HSE06 predicts that one N atom replacing one O atom in amorphous In-Zn oxide (In:Zn atomic ratio 1:5) (site mean, E_F set to the CBM, μ values = ½E(N2) and ½E(O2)) (remark: a learned potential made the glass; not checked against measurements, and a related check on crystals missed) has a formation energy (charge +1) of 5.25 eV and a formation energy (charge -1) of 4.06 eV.